compound & space group & case & method & remark & result & measured \\
\hline
MnGe2O6 & P42/mnm & - & r2SCAN+U+rVV10 & - & energy of formation -1.91 eV/atom & - \\
HgP2 (0001) surface & P6_3/mmc & - & band alignment in G0W0 (on r2SCAN's bands) & from the mean of two faces 0.3 eV apart & ionisation energy by G0W0 5.45 eV; electron affinity by G0W0 at the most stable face 4.74 eV & - \\
Cu3Se4V & Pmn2_1 & - & r²SCAN & - & net moment 0.00 μB/atom & - \\
C4Mn8Sn & I4/m & - & r²SCAN & - & largest atomic moment 2.53 μB; magnetisation 1.66 T; size of the spin polarisation at Fermi level 35 %; lead of parallel spins over the best other order 57 meV per magnetic atom & - \\
Co4Ga5K & P4/nmm & - & r2SCAN+rVV10 & - & largest atomic moment 1.06 μB; magnetisation 0.00 T; size of the spin polarisation at Fermi level 0.00 % & - \\
CdSnBr4 & C2/m & - & r2SCAN+rVV10 & - & net moment 0.00 μB/atom & - \\
B8Cd4PbZr5 & P3m1 & - & r²SCAN & - & net moment 0.00 μB/atom & - \\
L12 Al3Ce & - & - & r²SCAN & - & density 4.49 g/cm³; energy above competing phases 100 meV/atom; cohesive energy 4.04 eV/atom; states at Fermi level 1.00 per eV per atom & Al3Ce (P63/mmc): density = 4.297 g/cm³ (X-ray density) \\
CuMg2Ni3 (01-15) surface & R-3m & spin polarisation off & r²SCAN & - & work function 4.17 eV & - \\
Mg12Ni23O36V & Cm & - & r2SCAN+U & - & net moment 0.01 μB/atom & - \\
Bi2La4MgO4 & Cmce & - & QSGW & - & computed band gap 1.10 eV & - \\
NiOs15As32 & C2/m & - & r²SCAN & - & energy of formation -0.28 eV/atom & - \\